Task: estimate the transition-state theory on HSE06-D3(BJ)//r2SCAN+rVV10 with a ωB97M-V cluster correction result for the etch step (*C)3SiH + HF(g) + H2O(g) → (*C)3SiF + H2(g) + H2O(g) (HF replacing H, with H2O as the proton's relay) on SiC (4H polytype, (0001) surface, each top Si singly H-terminated) (computational cell spanning 0.98 nm² in the surface plane) (remark: r2SCAN+rVV10 missed its lab check on barriers; on the hexagonally stacked one of this polytype's two terraces).
Answer: log10 of the rate constant in s⁻¹ for reaction from the adsorbed state at 25 °C -15.3, log10 of the rate constant in s⁻¹ for reaction from the adsorbed state at 250 °C -4.5 and log10 of the rate constant in s⁻¹ for reaction from the adsorbed state at 600 °C 1.2

Task: estimate the PW6B95-D3(BJ)//ωB97X-D3(BJ) result for the gas-phase reaction HfCpCl3 + Si(OH)(OSiH3)3 → Hf(OSi(OSiH3)3)Cl3 + CpH (second reactant: a molecular model of a lone silanol; surface modeled: silica) (remark: not checked against measurements; another of the model's groups binds in the highest saddle, which may lie too low).
Answer: 298 K activation enthalpy for the singlet channel measured from the separated-reactant asymptote 41.0 kJ/mol

Q: What does transition-state theory with Eckart tunneling on PW6B95-D3(BJ)//ωB97X-D3(BJ) give for gas-phase ligand exchange between Si(CH₃)₃(N(CH₃)₂) and BH₃ to give SiH(CH₃)₂(N(CH₃)₂) and BH₂CH₃ (remark: not checked against measurements)?
A: The log10 of the high-pressure-limit rate constant (cm³ molecule⁻¹ s⁻¹) at 100 °C is -19.0, the log10 of the high-pressure-limit rate constant (cm³ molecule⁻¹ s⁻¹) at 200 °C is -18.1, the log10 of the high-pressure-limit rate constant (cm³ molecule⁻¹ s⁻¹) at 300 °C is -17.4 and the log10 of the high-pressure-limit rate constant (cm³ molecule⁻¹ s⁻¹) at 400 °C is -17.0.

Q: What does PBEsol on r2SCAN+rVV10 geometries give for the short-circuited Ru(0001)/Pca2_1-Hf₀.₅Zr₀.₅O₂(111)/Ru(0001) heterostructure (6 cation planes thick, ordered alloy, hcp Ru strained to fit the film, abrupt single-domain model, polarization counted from cubic fluorite, with 1/4 O removed for each outermost cation at its top interface, polarized toward the top interface) (remark: not checked against measurements; includes any change in the interface's reconstruction)?
A: The uncorrected ΔE_red (stoichiometric → reduced interface, vs. O₂ at 0 K) is 3.80 eV per O removed.

Q: What does RPBE//rev-vdW-DF2 give for the reaction MoO(NH)Cl4* → MoO(HCl)NCl3* on Mo/N-terminated β-Mo2N(001) (remark: the barrier may be too low, as DFT didn't follow the whole path)?
A: The energy barrier for the surface reaction from the adsorbed initial state is 1.36 eV.

Task: estimate the transition-state theory with Eckart tunneling on r2SCAN-D4//ωB97X-D3(BJ) result for the gas-phase protolysis InF3 + HCOOH → In(HCOO)F2 + HF (remark: the same calculation in ωB97M-V missed its lab check on rates; in ωB97M-V at 300 °C it's limited by collisions, so only an upper bound; overstated, as the saddle lies below the reactants).
Answer: log10 of the high-pressure-limit rate constant (cm³ molecule⁻¹ s⁻¹) at 100 °C -9.4, log10 of the high-pressure-limit rate constant (cm³ molecule⁻¹ s⁻¹) at 200 °C -9.4, log10 of the high-pressure-limit rate constant (cm³ molecule⁻¹ s⁻¹) at 300 °C -9.3 and log10 of the high-pressure-limit rate constant (cm³ molecule⁻¹ s⁻¹) at 400 °C -9.3

Q: What does PBEsol on HSE06 geometries give for hydrogen in an interstitial position in 3C-gallium(III) phosphide (charge 0, spin 1/2, about C3v symmetry, nucleus: P with 1 H at 1.50 Å and 4 Ga at 2.38 to 2.63 Å, 2.63 Å from the atom with the most spin) (remark: this charge is never the stable one; the isotropic part lacks core polarization; in a test radical the isotropic part was over 25% off the all-electron value)?
A: The ³¹P Fermi contact hyperfine constant is 172 MHz and the b(³¹P) (A∥ = a + 2b) is -6.65 MHz.

Q: What does ωB97X-D3(BJ) (ωB97X-V for some structures) give for the gas-phase oxidative addition MoCp(CO)(NO) + NH3 → MoH(NH2)Cp(CO)(NO)?
A: The change in entropy from reactants to products at 298 K and 1 bar is -154.3 J/(mol K) and the reaction zero-point energy change ΔE_ZPE is 1.4 kJ/mol.

Q: What does PBE0-D3(BJ)//ωB97X-D3(BJ) give for the reaction SeO₂Cl(g) → SeOCl(g) + O(g) (remark: not checked against measurements)?
A: The bond cleavage energy at 0 K is 2.39 eV.

Task: estimate the PBE0-D3(BJ)/SMD//B3LYP-D4 with 12 explicit outer waters result for the reaction [VOF₄(H₂O)]²⁻ + F⁻ ⇌ [VOF₅]³⁻ + H₂O in aqueous solution (remark: the same calculation in ωB97M-V/SMD missed its lab check; the method's mean absolute error on like measurements is 2.2 log units).
Answer: base-10 logarithm of the binding constant K at 25 °C -4.8

Task: estimate the TASK result for H_i near the interface of Si₀.₇₅Ge₀.₂₅ pseudomorphically grown on Si(001) (4.1 Å inside Si₀.₇₅Ge₀.₂₅ from interface 1, neighbours 1 Ge + 1 Si (charge +1) and 1 Si (charge -1)) (remark: one site in one model; a metastable level in HSE06; the same calculation in HSE06 missed its lab check).
Answer: (+1/0) charge transition level above the VBM of Si₀.₇₅Ge₀.₂₅ 0.50 eV and (0/-1) charge transition level above the VBM of Si₀.₇₅Ge₀.₂₅ 0.16 eV

Task: estimate the r2SCAN+rVV10 result for the ligand transfer F* + BCl3 → Cl* + BFCl2, which hands Cl to a top Al atom (originally bonded to 2 O and 2 F) on amorphous Al2O3 with 7.2 F per nm² (1.11 nm² cell) (remark: one patch of a glass that a learned potential made; the surface is metastable, as it has a lower form).
Answer: length of the Cl–Al bond formed in the reaction, in the product geometry 2.08 Å

Task: estimate the r2SCAN with HSE06 band edges result for carbon in an interstitial position in B-tantala (under the most favourable growth conditions for the dopant, Δμ_C = 0 eV relative to the elemental phase) (remark: a lower state may be missing; not checked against measurements).
Answer: formation energy at the VBM for charge state +4 -8.92 eV, formation energy at the VBM for charge state +2 -1.90 eV, formation energy at the VBM for charge state +1 1.98 eV, formation energy at the VBM for charge state 0 4.80 eV, formation energy at the VBM for charge state -1 8.59 eV and formation energy at the VBM for charge state -2 12.33 eV

Q: What does DD-PBE0 on HSE06 geometries give for Mg on In's site next to a vacancy of O in bixbyite In2O3 (space group Ia-3) (charge +2, spin 1/2, on the In site with 6 O at a mean 2.19 Å, about C1 symmetry, nucleus: O with 1 Mg at 2.03 Å and 2 In at 2.26 to 2.27 Å, with the most spin)?
A: The a_iso(¹⁷O) is -51.2 MHz, the oxygen-17 anisotropic hyperfine constant b, defined by A∥ = a + 2b is -95.6 MHz, the C_Q(¹⁷O) is -10.3 MHz and the atomic spin population (Voronoi partitioning) is 0.625 electrons.

Task: estimate the r2SCAN+rVV10//rev-vdW-DF2 result for adsorbed BOC(CF₃)(CHC(CF₃)(O)) on Ru(0001) (remark: the same calculation in rev-vdW-DF2 missed its lab check).
Answer: formation energy against BH₃(g), H₂O(g), CH₄(g), HF(g) and H₂(g) 6.20 eV

Q: What does r2SCAN ΔSCF on r2SCAN+rVV10 geometries give for a Si atom (in C3H9Si; bonded to 3 C, and to F of the surface) of reacted SiHMe3 (split into C3H9FSi (with F from the slab, with no bond to the surface) and H (on Si)) on Si(100)-(2×1), with one F on each dimer atom (coverage 0.85 per nm²) (remark: not checked against measurements; other products may be lower)?
A: The core-level Si 2p3/2 binding-energy shift (relative to Si bonded to H and 3 C in gaseous SiHMe3) is 1.12 eV, the initial-state part of the Si 2p3/2 shift (relative to Si bonded to H and 3 C in gaseous SiHMe3) is 1.99 eV and the final-state (screening) part of the Si 2p3/2 shift (relative to Si bonded to H and 3 C in gaseous SiHMe3) is -0.87 eV.